Crystal  Symmetry  System  Method  Result
Mg2GaO4  I4/mmm  on the lattice of Mg2AlO4  DFT-PBEsol  density of electronic states g(E) within roughly 0.2 eV on either side of the Fermi level 0.690 states/eV per atom
Mg3Y4Ga  P4/mmm  +4.5% biaxial strain in the (001) plane  DFT-PBEsol  density of electronic states g(E) within roughly 0.2 eV on either side of the Fermi level 1.069 states/eV per atom; strain energy 15.02 meV/atom; average of the two in-plane principal stresses (tension taken as positive) 2.217 GPa